Relaxed structures from a DFT study of Ge on Al's site next to Hf on Al's site in AlN (P63mc)

They can include metastable forms and reference structures, such as a clean host or a free molecule. Learned potentials proposed many of the starting structures, and made any amorphous part.

A periodic cell (Al148GeHfN150), relaxed in HSE06:
300
Lattice="15.5237 0 0 -7.7618 13.4439 0 0 0 14.9044" pbc="T T T"
Al -0.01 1.787 0.008
Al 3.097 1.793 0.001
Al 9.314 1.775 0.01
Al 12.409 1.777 0.009
Al -1.561 4.469 -0.001
Al 1.549 4.476 0.001
Al 4.655 4.481 0
Al 7.762 4.478 -0.001
Al 10.864 4.475 0.005
Al -3.11 7.164 -0.001
Al 6.206 7.172 -0.001
Al 9.312 7.169 0.004
Al -4.665 9.858 -0.001
Al 4.642 9.868 0.01
Al 7.754 9.861 0.005
Al -6.225 12.547 -0.001
Ge 2.973 12.473 0.031
Al 6.19 12.548 0.009
N 1.579 9.74 1.825
N -0.09 12.631 1.825
N -0.004 1.791 1.907
N 3.102 1.796 1.898
N 6.198 1.818 1.892
N 9.339 1.787 1.918
N 12.437 1.828 1.904
N -1.544 4.489 1.895
N 1.554 4.477 1.898
N 4.656 4.481 1.897
N 7.763 4.484 1.896
N 10.87 4.487 1.905
N 3.121 7.148 1.892
N -3.101 7.174 1.898
N -0.002 7.153 1.889
N 6.212 7.17 1.896
N 9.317 7.172 1.901
N -4.653 9.861 1.898
N -1.539 9.867 1.885
N 4.664 9.884 1.918
N 7.768 9.86 1.905
N 6.249 12.547 1.904
N -6.199 12.552 1.895
N -3.121 12.555 1.889
Hf 1.671 11.72 2.365
Al 1.552 0.898 2.487
Al 4.653 0.904 2.48
Al 13.966 0.894 2.508
Al 7.744 0.953 2.492
Al 0.001 3.584 2.487
Al 3.105 3.586 2.485
Al 6.206 3.6 2.487
Al 9.315 3.6 2.496
Al 12.436 3.612 2.495
Al -1.552 6.272 2.485
Al 1.557 6.267 2.48
Al 4.668 6.264 2.487
Al 7.766 6.277 2.486
Al 10.869 6.28 2.49
Al -0.007 8.931 2.475
Al 3.145 8.919 2.492
Al -3.1 8.966 2.48
Al 6.222 8.956 2.496
Al 9.32 8.963 2.49
Al -4.659 11.653 2.485
Al -1.584 11.662 2.475
Al 7.793 11.654 2.495
Al 10.927 1.036 2.667
Al 4.808 11.634 2.667
N 3.358 12.694 2.797
N 1.56 0.899 4.386
N 4.659 0.902 4.378
N 7.765 0.91 4.388
N 13.975 0.899 4.409
N 0.006 3.591 4.386
N 3.108 3.588 4.383
N 6.21 3.593 4.385
N 9.303 3.62 4.39
N 12.442 3.622 4.392
N -1.544 6.285 4.381
N 1.558 6.274 4.378
N 4.664 6.272 4.385
N 7.768 6.278 4.382
N 10.873 6.283 4.386
N 6.233 8.936 4.39
N -3.095 8.969 4.376
N 0.009 8.957 4.37
N 3.118 8.96 4.388
N 9.325 8.964 4.386
N -4.644 11.653 4.381
N -1.553 11.662 4.37
N 7.806 11.653 4.392
N 1.507 11.626 4.469
N 10.872 1.078 4.555
N 4.817 11.566 4.555
Al 3.186 12.595 4.789
Al 0.01 1.799 4.977
Al 3.108 1.797 4.97
Al 6.205 1.802 4.973
Al 9.29 1.849 5.033
Al 12.459 1.852 5.043
Al -1.537 4.501 4.979
Al 1.557 4.482 4.97
Al 4.657 4.482 4.974
Al 7.758 4.497 4.978
Al 10.872 4.49 4.977
Al -3.098 7.176 4.968
Al 0.007 7.17 4.967
Al 3.11 7.162 4.973
Al 6.221 7.159 4.978
Al 9.319 7.173 4.972
Al 1.556 9.841 5
Al 4.693 9.81 5.033
Al -4.649 9.862 4.968
Al -1.542 9.865 4.958
Al 7.771 9.86 4.977
Al -6.185 12.552 4.979
Al -3.102 12.554 4.967
Al -0.014 12.561 5
Al 6.281 12.554 5.043
N 3.123 12.559 6.811
N 0.015 1.801 6.875
N 3.107 1.796 6.868
N 6.202 1.801 6.867
N 9.289 1.817 6.913
N 12.455 1.82 6.921
N -1.543 4.492 6.875
N 1.556 4.483 6.868
N 4.657 4.482 6.87
N 7.76 4.49 6.875
N 10.87 4.487 6.875
N -3.101 7.174 6.866
N 0.004 7.17 6.863
N 3.107 7.16 6.867
N 6.215 7.165 6.875
N 9.317 7.172 6.871
N 1.559 9.842 6.885
N 4.665 9.825 6.913
N -4.653 9.861 6.866
N -1.549 9.862 6.856
N 7.768 9.86 6.876
N -6.196 12.551 6.876
N -3.103 12.552 6.863
N -0.012 12.562 6.885
N 6.251 12.566 6.921
Al 10.873 0.897 7.406
Al -3.102 8.965 7.448
Al 1.578 11.667 7.399
Al 4.661 11.657 7.406
Al 1.559 0.899 7.46
Al 4.656 0.899 7.453
Al 7.75 0.909 7.466
Al 13.993 0.909 7.486
Al 0.005 3.59 7.46
Al 3.106 3.586 7.456
Al 6.21 3.59 7.458
Al 9.313 3.603 7.473
Al 12.427 3.605 7.477
Al -1.549 6.28 7.456
Al 1.554 6.272 7.453
Al 4.662 6.272 7.458
Al 7.766 6.276 7.464
Al 10.87 6.279 7.457
Al 3.109 8.947 7.466
Al -0.002 8.961 7.45
Al 6.224 8.953 7.473
Al 9.32 8.964 7.457
Al 7.782 11.649 7.477
Al -4.651 11.652 7.456
Al -1.555 11.651 7.45
N 4.653 0.898 9.35
N 10.866 0.901 9.326
N 1.551 6.27 9.35
N -3.109 8.96 9.346
N -0.013 8.953 9.341
N -1.567 11.646 9.341
N 1.547 11.649 9.32
N 4.66 11.649 9.326
N 1.552 0.897 9.358
N 7.75 0.906 9.352
N 13.98 0.902 9.373
N 0 3.586 9.358
N 3.104 3.585 9.353
N 6.209 3.589 9.355
N 9.314 3.598 9.364
N 12.418 3.597 9.368
N -1.555 6.273 9.352
N 4.66 6.272 9.355
N 7.763 6.275 9.361
N 10.866 6.277 9.355
N 3.107 8.948 9.352
N 6.22 8.956 9.364
N 9.316 8.961 9.355
N 7.771 11.645 9.368
N -4.66 11.65 9.353
Al 3.102 1.793 9.94
Al 6.201 1.797 9.937
Al 9.316 1.795 9.913
Al 12.415 1.793 9.923
Al -1.552 4.482 9.945
Al 1.551 4.479 9.94
Al 4.656 4.481 9.939
Al 7.76 4.484 9.946
Al 10.865 4.488 9.948
Al -3.106 7.17 9.937
Al -0.003 7.164 9.932
Al 3.104 7.162 9.937
Al 6.21 7.168 9.946
Al 9.315 7.171 9.943
Al 1.549 9.848 9.893
Al -4.658 9.858 9.937
Al -1.559 9.855 9.925
Al 4.659 9.86 9.913
Al 7.766 9.855 9.948
Al -6.209 12.549 9.945
Al -3.112 12.549 9.932
Al 3.105 12.548 9.885
Al 6.207 12.545 9.923
Al -0.012 12.551 9.893
Al 0.002 1.794 9.95
N -0.005 1.79 11.846
N 3.098 1.792 11.838
N 6.197 1.798 11.832
N 9.311 1.792 11.815
N 12.411 1.786 11.825
N -1.557 4.473 11.842
N 1.548 4.476 11.838
N 4.653 4.48 11.836
N 7.76 4.48 11.844
N 10.862 4.48 11.844
N -3.11 7.167 11.835
N -0.007 7.154 11.827
N 3.103 7.157 11.832
N 6.207 7.17 11.844
N 9.312 7.17 11.841
N 1.544 9.824 11.783
N -4.663 9.857 11.835
N -1.563 9.853 11.82
N 4.654 9.857 11.815
N 7.758 9.856 11.844
N -6.219 12.548 11.842
N 3.085 12.537 11.785
N 6.199 12.545 11.826
N -3.122 12.55 11.827
N -0.035 12.558 11.783
Al 1.513 11.629 12.292
Al 1.546 0.896 12.426
Al 4.649 0.896 12.417
Al 7.756 0.902 12.385
Al 10.857 0.879 12.374
Al 13.961 0.891 12.416
Al -0.004 3.581 12.426
Al 3.101 3.584 12.422
Al 6.205 3.587 12.421
Al 9.312 3.577 12.421
Al 12.412 3.574 12.419
Al -1.56 6.265 12.419
Al 1.548 6.268 12.417
Al 4.656 6.27 12.421
Al 7.761 6.274 12.425
Al 10.863 6.271 12.426
Al -0.013 8.949 12.389
Al -3.113 8.958 12.417
Al 3.106 8.955 12.385
Al 6.201 8.966 12.421
Al 9.309 8.961 12.426
Al -4.669 11.65 12.419
Al -1.572 11.648 12.389
Al 4.637 11.652 12.374
Al 7.748 11.651 12.42
N 1.416 11.573 14.146
N 1.544 0.896 14.323
N 4.651 0.897 14.316
N 7.757 0.907 14.289
N 10.855 0.862 14.278
N 13.959 0.889 14.322
N -0.005 3.579 14.323
N 3.102 3.584 14.319
N 6.207 3.588 14.317
N 9.315 3.568 14.325
N 12.407 3.567 14.319
N -1.565 6.259 14.315
N 1.55 6.269 14.316
N 4.658 6.271 14.317
N 7.761 6.274 14.323
N 10.861 6.268 14.324
N -0.031 8.929 14.288
N -3.116 8.956 14.316
N 3.112 8.954 14.289
N 6.195 8.972 14.325
N 9.306 8.962 14.324
N -4.677 11.648 14.315
N -1.597 11.642 14.288
N 4.621 11.66 14.278
N 7.74 11.651 14.319
Al 1.531 9.8 14.814
Al -0.063 12.559 14.814
Al 6.203 1.799 14.896
Al -0.012 7.148 14.895
Al 3.106 7.162 14.896
Al -1.563 9.853 14.884
Al -3.13 12.549 14.895

A periodic cell (Al148GeHfN150, charge -1, net moment 1 μB), relaxed in HSE06:
300
Lattice="15.5237 0 0 -7.7618 13.4439 0 0 0 14.9044" pbc="T T T"
Al 9.329 1.745 0.023
Al -0.008 1.788 0.01
Al 3.101 1.793 0.004
Al 12.412 1.779 0.001
Al -1.559 4.473 0.001
Al 1.55 4.479 0.004
Al 4.657 4.482 0.003
Al 7.765 4.473 0.002
Al 10.863 4.469 0.006
Al -3.109 7.165 0.002
Al 6.203 7.178 0.002
Al 9.311 7.168 0.007
Al -4.664 9.858 0.002
Al 4.623 9.896 0.023
Al 7.749 9.862 0.006
Al -6.221 12.547 0.001
Al 6.194 12.549 0.001
Ge 2.969 12.469 0.065
N 1.55 9.692 1.836
N -0.146 12.63 1.836
N -0.006 1.789 1.909
N 3.1 1.796 1.901
N 6.193 1.822 1.895
N 9.329 1.798 1.931
N 12.436 1.832 1.898
N -1.546 4.487 1.897
N 1.552 4.476 1.901
N 4.656 4.481 1.9
N 7.76 4.486 1.899
N 10.868 4.487 1.908
N -0.012 7.142 1.894
N 3.121 7.142 1.895
N -3.106 7.17 1.901
N 6.212 7.166 1.899
N 9.315 7.171 1.904
N -4.658 9.858 1.901
N -1.552 9.859 1.891
N 4.669 9.869 1.931
N 7.767 9.858 1.908
N 6.252 12.543 1.898
N -6.202 12.551 1.897
N -3.135 12.551 1.894
Hf 1.728 11.753 2.224
Al 1.549 0.897 2.487
Al 4.654 0.9 2.48
Al 7.739 0.934 2.493
Al 13.956 0.888 2.505
Al -0.001 3.582 2.487
Al 3.105 3.585 2.487
Al 6.206 3.598 2.49
Al 9.309 3.6 2.5
Al 12.433 3.609 2.495
Al -1.556 6.269 2.488
Al 1.553 6.27 2.48
Al 4.666 6.265 2.49
Al 7.764 6.275 2.488
Al 10.867 6.277 2.492
Al -0.013 8.929 2.486
Al 3.126 8.924 2.493
Al -3.104 8.963 2.482
Al 6.22 8.952 2.5
Al 9.317 8.961 2.492
Al -4.664 11.651 2.488
Al -1.588 11.657 2.486
Al 7.789 11.652 2.495
Al 10.918 1.034 2.659
Al 4.802 11.627 2.659
N 3.39 12.713 2.812
N 1.558 0.898 4.387
N 4.656 0.901 4.381
N 7.76 0.914 4.391
N 13.974 0.898 4.408
N 0.005 3.59 4.387
N 3.107 3.587 4.385
N 6.208 3.593 4.389
N 9.299 3.626 4.395
N 12.442 3.624 4.393
N -1.547 6.283 4.386
N 1.555 6.272 4.381
N 4.663 6.269 4.389
N 7.767 6.277 4.385
N 10.871 6.282 4.389
N 6.237 8.93 4.395
N -3.1 8.966 4.381
N 0 8.954 4.381
N 3.119 8.952 4.391
N 9.323 8.963 4.389
N 1.52 11.633 4.448
N -4.647 11.651 4.386
N -1.56 11.657 4.381
N 7.807 11.652 4.393
N 10.868 1.088 4.556
N 4.823 11.557 4.556
Al 3.171 12.586 4.762
Al 0.007 1.797 4.975
Al 3.107 1.796 4.971
Al 6.205 1.798 4.973
Al 9.285 1.848 5.028
Al 12.454 1.849 5.038
Al -1.538 4.5 4.979
Al 1.556 4.482 4.971
Al 4.656 4.481 4.976
Al 7.755 4.497 4.98
Al 10.87 4.488 4.977
Al -3.1 7.175 4.971
Al 0.006 7.172 4.97
Al 3.107 7.164 4.973
Al 6.219 7.157 4.98
Al 9.317 7.172 4.975
Al 4.69 9.806 5.028
Al -4.65 9.861 4.971
Al -1.544 9.864 4.962
Al 1.558 9.865 4.971
Al 7.769 9.859 4.977
Al 0.007 12.55 4.971
Al -6.186 12.551 4.979
Al -3.1 12.552 4.97
Al 6.276 12.55 5.038
N 3.127 12.561 6.808
N 0.016 1.802 6.873
N 3.107 1.796 6.869
N 6.199 1.802 6.869
N 9.286 1.819 6.912
N 12.457 1.822 6.919
N -1.543 4.492 6.877
N 1.556 4.482 6.869
N 4.657 4.481 6.873
N 7.758 4.491 6.878
N 10.87 4.487 6.877
N -3.102 7.173 6.87
N 0.003 7.167 6.867
N 3.107 7.157 6.869
N 6.215 7.162 6.878
N 9.316 7.171 6.874
N 1.558 9.842 6.873
N 4.666 9.822 6.912
N -4.654 9.86 6.87
N -1.552 9.859 6.86
N 7.768 9.859 6.877
N -6.196 12.551 6.877
N -3.106 12.552 6.867
N -0.012 12.562 6.873
N 6.253 12.567 6.919
Al 10.872 0.895 7.396
Al 0.002 8.963 7.443
Al -1.551 11.653 7.443
Al 1.578 11.667 7.38
Al 4.659 11.658 7.396
Al 1.559 0.899 7.46
Al 4.656 0.899 7.454
Al 7.75 0.903 7.458
Al 13.993 0.909 7.481
Al 0.005 3.59 7.46
Al 3.106 3.586 7.457
Al 6.209 3.589 7.46
Al 9.312 3.601 7.472
Al 12.426 3.604 7.476
Al -1.549 6.28 7.458
Al 1.554 6.272 7.454
Al 4.66 6.272 7.46
Al 7.765 6.276 7.467
Al 10.869 6.278 7.459
Al 3.105 8.949 7.458
Al -3.101 8.965 7.451
Al 6.222 8.953 7.472
Al 9.319 8.963 7.459
Al 7.782 11.649 7.476
Al -4.65 11.652 7.458
N 7.75 0.905 9.347
N 10.868 0.902 9.319
N 3.106 8.949 9.347
N -3.109 8.96 9.349
N -0.011 8.954 9.337
N -1.565 11.646 9.337
N 1.548 11.649 9.307
N 4.662 11.65 9.319
N 1.554 0.897 9.358
N 4.653 0.898 9.351
N 13.984 0.904 9.367
N 0.002 3.587 9.358
N 3.105 3.585 9.355
N 6.209 3.589 9.357
N 9.314 3.599 9.363
N 12.419 3.6 9.366
N -1.555 6.274 9.354
N 1.552 6.27 9.351
N 4.66 6.272 9.357
N 7.763 6.275 9.364
N 10.866 6.277 9.357
N 6.222 8.956 9.363
N 9.316 8.961 9.357
N -4.658 11.65 9.354
N 7.774 11.644 9.366
Al 0.004 1.795 9.949
Al 3.104 1.793 9.942
Al 6.205 1.795 9.937
Al 9.317 1.793 9.909
Al 12.417 1.793 9.917
Al -1.551 4.483 9.946
Al 1.552 4.481 9.942
Al 4.657 4.482 9.942
Al 7.762 4.482 9.95
Al 10.865 4.486 9.95
Al -3.106 7.171 9.94
Al -0.001 7.168 9.932
Al 3.104 7.165 9.937
Al 6.21 7.17 9.95
Al 9.315 7.171 9.946
Al -4.657 9.858 9.94
Al -1.556 9.857 9.924
Al 1.55 9.853 9.89
Al 4.658 9.862 9.909
Al 7.765 9.856 9.95
Al -6.208 12.548 9.946
Al -3.107 12.548 9.932
Al -0.006 12.549 9.89
Al 3.103 12.547 9.88
Al 6.209 12.546 9.917
N 0.001 1.793 11.844
N 3.101 1.793 11.839
N 6.199 1.798 11.831
N 9.313 1.792 11.807
N 12.42 1.79 11.813
N -1.554 4.476 11.841
N 1.551 4.478 11.839
N 4.655 4.48 11.838
N 7.762 4.48 11.847
N 10.863 4.48 11.845
N -3.109 7.167 11.837
N -0.005 7.157 11.827
N 3.104 7.159 11.831
N 6.208 7.172 11.847
N 9.313 7.17 11.843
N 1.545 9.828 11.779
N -4.662 9.857 11.837
N -1.561 9.854 11.82
N 4.655 9.858 11.807
N 7.758 9.857 11.845
N -6.215 12.549 11.841
N -3.119 12.55 11.827
N 3.085 12.537 11.779
N -0.03 12.557 11.779
N 6.207 12.55 11.813
Al 1.515 11.63 12.314
Al 1.549 0.896 12.428
Al 4.654 0.895 12.421
Al 7.761 0.899 12.389
Al 10.864 0.881 12.372
Al 13.965 0.893 12.413
Al -0.002 3.583 12.428
Al 3.104 3.585 12.425
Al 6.207 3.585 12.424
Al 9.315 3.57 12.429
Al 12.414 3.574 12.42
Al -1.557 6.268 12.422
Al 1.55 6.272 12.421
Al 4.656 6.272 12.424
Al 7.76 6.273 12.43
Al 10.863 6.27 12.429
Al -3.109 8.961 12.421
Al -0.008 8.954 12.397
Al 3.107 8.961 12.389
Al 6.196 8.971 12.429
Al 9.309 8.962 12.429
Al -1.564 11.65 12.397
Al -4.664 11.65 12.422
Al 4.643 11.657 12.372
Al 7.749 11.653 12.42
N 1.395 11.561 14.162
N 1.548 0.897 14.325
N 4.652 0.897 14.319
N 7.757 0.914 14.285
N 10.88 0.882 14.255
N 13.969 0.895 14.317
N -0.002 3.582 14.325
N 3.104 3.585 14.322
N 6.207 3.588 14.318
N 9.316 3.559 14.331
N 12.413 3.575 14.317
N -1.564 6.261 14.316
N 1.55 6.27 14.319
N 4.658 6.27 14.318
N 7.759 6.273 14.326
N 10.86 6.267 14.326
N -0.028 8.929 14.29
N -3.116 8.957 14.318
N 3.117 8.95 14.285
N 6.188 8.978 14.331
N 9.305 8.961 14.326
N -4.674 11.648 14.316
N -1.595 11.645 14.29
N 4.651 11.671 14.255
N 7.75 11.652 14.317
Al 1.546 9.8 14.846
Al -0.054 12.572 14.846
Al 6.208 1.797 14.9
Al -0.011 7.155 14.903
Al 3.108 7.167 14.9
Al -1.556 9.857 14.89
Al -3.124 12.546 14.903

A periodic cell (Al148GeHfN150, charge -2), relaxed in HSE06:
300
Lattice="15.5237 0 0 -7.7618 13.4439 0 0 0 14.9044" pbc="T T T"
Al 9.351 1.692 0.038
Al -0.004 1.79 0.009
Al 3.105 1.793 0.007
Al 6.215 1.794 -0.001
Al -1.556 4.476 0.002
Al 1.553 4.481 0.007
Al 4.66 4.483 0.006
Al 7.771 4.465 0.004
Al 10.861 4.46 0.007
Al -3.108 7.165 0.004
Al -0.007 7.164 0.004
Al 3.109 7.174 -0.001
Al 6.2 7.186 0.004
Al 9.309 7.167 0.009
Al -4.663 9.859 0.004
Al 4.588 9.941 0.039
Al 7.741 9.865 0.007
Al -6.216 12.547 0.002
Al -3.114 12.545 0.004
Ge 2.91 12.435 0.11
N -0.008 1.788 1.91
N 3.098 1.795 1.904
N 6.189 1.823 1.898
N 9.316 1.812 1.948
N 12.43 1.829 1.893
N -1.548 4.482 1.899
N 1.551 4.474 1.904
N 4.654 4.48 1.904
N 7.756 4.489 1.903
N 10.866 4.487 1.91
N -0.02 7.131 1.901
N 3.121 7.137 1.898
N -3.109 7.167 1.903
N 6.213 7.161 1.903
N 9.314 7.17 1.907
N 1.529 9.659 1.857
N -4.662 9.857 1.903
N -1.562 9.853 1.898
N 4.675 9.85 1.948
N 7.767 9.856 1.91
N -3.148 12.549 1.901
N 6.247 12.539 1.893
N -6.207 12.551 1.899
N -0.184 12.628 1.857
Hf 1.735 11.756 2.183
Al 1.547 0.896 2.487
Al 4.654 0.897 2.481
Al 7.736 0.924 2.495
Al 13.947 0.882 2.498
Al -0.003 3.58 2.487
Al 3.104 3.585 2.488
Al 6.205 3.596 2.491
Al 9.305 3.602 2.502
Al 12.428 3.601 2.491
Al -1.561 6.263 2.49
Al 1.551 6.271 2.481
Al 4.665 6.265 2.491
Al 7.762 6.274 2.489
Al 10.865 6.275 2.492
Al -0.024 8.921 2.495
Al 3.115 8.926 2.495
Al 6.22 8.946 2.502
Al -3.108 8.96 2.484
Al 9.314 8.96 2.492
Al -4.67 11.65 2.49
Al -1.6 11.652 2.495
Al 7.781 11.651 2.491
Al 10.901 1.021 2.638
Al 4.783 11.619 2.638
N 3.386 12.71 2.817
N 1.557 0.897 4.388
N 4.653 0.899 4.383
N 7.754 0.915 4.397
N 13.973 0.897 4.404
N 0.003 3.588 4.388
N 3.105 3.585 4.388
N 6.206 3.593 4.392
N 9.297 3.63 4.399
N 12.44 3.623 4.392
N -1.552 6.28 4.389
N 1.553 6.269 4.384
N 4.662 6.267 4.392
N 7.766 6.276 4.388
N 10.869 6.281 4.391
N -0.011 8.947 4.393
N 3.117 8.946 4.397
N 6.24 8.925 4.4
N -3.106 8.962 4.384
N 9.322 8.961 4.391
N -4.652 11.649 4.389
N -1.571 11.65 4.393
N 7.805 11.651 4.392
N 10.864 1.087 4.549
N 1.517 11.631 4.464
N 4.821 11.554 4.549
Al 3.162 12.581 4.749
Al 0.004 1.795 4.971
Al 3.106 1.794 4.971
Al 6.203 1.797 4.973
Al 9.283 1.846 5.02
Al 12.448 1.845 5.028
Al -1.541 4.497 4.979
Al 1.554 4.481 4.971
Al 4.655 4.48 4.978
Al 7.753 4.497 4.982
Al 10.869 4.486 4.977
Al -3.103 7.173 4.973
Al 0.002 7.169 4.972
Al 3.105 7.162 4.973
Al 6.219 7.155 4.982
Al 9.316 7.171 4.976
Al 4.688 9.805 5.02
Al -4.653 9.859 4.973
Al -1.55 9.86 4.967
Al 1.554 9.866 4.962
Al 7.767 9.858 4.977
Al -6.19 12.55 4.979
Al 0.007 12.545 4.962
Al 6.269 12.547 5.029
Al -3.105 12.55 4.972
N 3.128 12.561 6.804
N 0.017 1.802 6.87
N 3.106 1.796 6.87
N 6.195 1.803 6.87
N 9.285 1.82 6.907
N 12.457 1.822 6.912
N -1.543 4.491 6.877
N 1.556 4.48 6.87
N 4.656 4.48 6.875
N 7.756 4.491 6.88
N 10.869 4.488 6.876
N -3.104 7.172 6.873
N 0.001 7.163 6.869
N 3.107 7.153 6.87
N 6.215 7.16 6.88
N 9.315 7.17 6.877
N 1.556 9.836 6.87
N 4.667 9.82 6.907
N -4.655 9.859 6.873
N -1.556 9.857 6.864
N 7.769 9.858 6.877
N -6.196 12.551 6.877
N -3.11 12.552 6.869
N -0.018 12.562 6.87
N 6.254 12.566 6.912
Al 10.872 0.894 7.388
Al 0.001 8.962 7.441
Al -1.552 11.652 7.441
Al 1.577 11.665 7.365
Al 4.658 11.657 7.388
Al 1.558 0.898 7.46
Al 4.655 0.898 7.456
Al 7.75 0.902 7.451
Al 13.992 0.908 7.472
Al 0.005 3.589 7.46
Al 3.105 3.585 7.459
Al 6.209 3.588 7.462
Al 9.312 3.599 7.47
Al 12.426 3.603 7.472
Al -1.549 6.279 7.461
Al 1.553 6.271 7.456
Al 4.66 6.272 7.462
Al 7.764 6.275 7.471
Al 10.868 6.276 7.462
Al 3.104 8.949 7.451
Al -3.102 8.964 7.457
Al 6.221 8.953 7.47
Al 9.317 8.963 7.462
Al 7.781 11.648 7.472
Al -4.651 11.651 7.461
N 7.75 0.907 9.338
N 10.87 0.904 9.309
N 3.108 8.947 9.338
N -0.013 8.954 9.333
N -1.567 11.645 9.333
N 1.548 11.649 9.294
N 4.666 11.65 9.309
N 1.556 0.897 9.357
N 4.654 0.898 9.352
N 13.988 0.906 9.355
N 0.003 3.588 9.357
N 3.106 3.585 9.357
N 6.21 3.59 9.358
N 9.315 3.6 9.359
N 12.42 3.602 9.361
N -1.554 6.274 9.357
N 1.552 6.27 9.352
N 4.662 6.272 9.358
N 7.763 6.275 9.368
N 10.866 6.277 9.361
N -3.109 8.96 9.353
N 6.223 8.955 9.359
N 9.317 8.961 9.361
N -4.657 11.649 9.357
N 7.777 11.643 9.361
Al 0.004 1.795 9.948
Al 3.106 1.793 9.945
Al 6.208 1.794 9.938
Al 9.319 1.791 9.906
Al 12.42 1.793 9.908
Al -1.551 4.483 9.948
Al 1.553 4.483 9.945
Al 4.659 4.482 9.945
Al -3.105 7.171 9.945
Al 0 7.171 9.937
Al 3.105 7.168 9.938
Al -4.657 9.858 9.945
Al -1.553 9.859 9.93
Al 1.551 9.854 9.882
Al 4.658 9.863 9.906
Al -6.207 12.548 9.948
Al -3.104 12.547 9.937
Al -0.005 12.549 9.882
Al 3.104 12.547 9.872
Al 6.21 12.548 9.908
Al 7.765 4.481 9.954
Al 10.865 4.484 9.953
Al 6.21 7.173 9.955
Al 9.315 7.171 9.951
Al 7.763 9.856 9.953
N 0.007 1.797 11.841
N 3.105 1.794 11.841
N 6.201 1.799 11.829
N 9.314 1.791 11.797
N 12.432 1.795 11.796
N -1.551 4.479 11.841
N 1.554 4.481 11.841
N 4.658 4.482 11.84
N 10.863 4.478 11.847
N -3.109 7.168 11.842
N -0.003 7.161 11.83
N 3.106 7.16 11.829
N 9.314 7.17 11.847
N 1.548 9.827 11.763
N -4.661 9.857 11.842
N -1.557 9.856 11.824
N 4.655 9.859 11.797
N 7.757 9.858 11.847
N -6.211 12.549 11.841
N -3.114 12.549 11.83
N 3.088 12.538 11.764
N -0.03 12.56 11.763
N 6.218 12.558 11.796
N 7.766 4.479 11.851
N 6.209 7.175 11.851
Al 1.517 11.631 12.308
Al 1.552 0.897 12.43
Al 4.659 0.894 12.425
Al 7.767 0.896 12.39
Al 10.874 0.884 12.371
Al 13.968 0.894 12.409
Al 0 3.585 12.43
Al 3.106 3.586 12.428
Al 6.21 3.583 12.428
Al 9.318 3.559 12.442
Al 12.417 3.571 12.422
Al -1.553 6.272 12.426
Al 1.552 6.277 12.425
Al 4.656 6.275 12.428
Al 7.76 6.273 12.436
Al 10.864 6.268 12.434
Al -3.104 8.963 12.427
Al 0.003 8.962 12.411
Al 3.107 8.967 12.39
Al 6.188 8.979 12.442
Al 9.308 8.964 12.434
Al -4.66 11.652 12.426
Al -1.551 11.654 12.411
Al 4.649 11.664 12.371
Al 7.749 11.656 12.422
N 1.352 11.536 14.131
N 10.91 0.914 14.224
N 4.693 11.68 14.224
N 1.554 0.899 14.326
N 4.654 0.898 14.323
N 7.753 0.92 14.279
N 13.983 0.903 14.311
N 9.316 3.546 14.341
N 0.003 3.585 14.326
N 3.106 3.586 14.325
N 6.206 3.589 14.321
N 12.423 3.585 14.318
N -1.56 6.265 14.32
N 1.552 6.27 14.323
N 4.659 6.269 14.321
N 7.758 6.272 14.33
N 10.86 6.265 14.33
N -0.017 8.932 14.299
N 3.121 8.943 14.279
N -3.112 8.958 14.323
N 6.177 8.984 14.341
N 9.304 8.961 14.33
N -4.669 11.649 14.32
N -1.588 11.652 14.299
N 7.763 11.655 14.318
Al 12.415 1.778 14.893
Al 1.576 9.823 14.875
Al -1.544 9.864 14.895
Al -0.019 12.586 14.875
Al 6.195 12.551 14.894
